{"compound": "MoBr4 adsorbed on Mo(110) precovered with 10.7 NH per nm²", "system": "1.12 nm² cell", "method": "optB88-vdW//rev-vdW-DF2", "remark": "the same calculation in rev-vdW-DF2 missed its lab check on clean surfaces; an adsorbed state may be short-lived; it may split as it lands; the clean surface was searched harder than the layer", "change in adsorption energy from the clean surface (positive if weaker) [eV]": 3.15}
{"compound": "single Ga adatom on the bare Ti termination of TiN(111)", "method": "rev-vdW-DF2", "remark": "the program warned about an electronic state", "distance to the nearest Ti atom (at the easiest hop's saddle) [Å]": 2.58, "height above the clean surface's outermost atom (at the easiest hop's saddle) [Å]": 2.05, "Bader charge (at the easiest hop's saddle) [e]": -0.51, "magnitude of its Hirshfeld spin moment (at the easiest hop's saddle) [μB]": 0.02}
{"compound": "amorphous ZrO2", "system": "one triplet O2 molecule, at one cell's bottleneck, in a ring of 4 Zr and 4 O atoms, centred 1.69 Å from the nearest atom of the undisturbed glass, closest contact O to O 2.18 Å, at the transition state", "method": "r²SCAN+rVV10", "remark": "a learned potential made the glass; bonds of the glass change; the search can miss sites where the gas takes an electron or reacts; for the intact gas, which may also react with the glass; the gas is partly an ion, which semilocal DFT favours; some of the gas's spin passes to the glass; a lower path may be missing", "harmonic wavenumber of the guest with the glass held still (highest mode) [cm-1]": 1030, "harmonic wavenumber of the guest with the glass held still (2nd highest mode) [cm-1]": 490, "harmonic wavenumber of the guest with the glass held still (3rd highest mode) [cm-1]": 410, "harmonic wavenumber of the guest with the glass held still (4th highest mode) [cm-1]": 370, "harmonic wavenumber of the guest with the glass held still (5th highest mode) [cm-1]": 230}
{"compound": "AlN(10-10), with one NH2 on each top Al and one H on each top N", "system": "band of the Al-N stretch of NH2 bonded to Al (2 modes per cell) at the reacting site before the step N-H* + SiMe3(NMe2) → N-SiMe3* + HNMe2, 0.9 nm² cell", "method": "DFT-PBEsol", "harmonic wavenumber (intensity-weighted mean) [cm-1]": 707}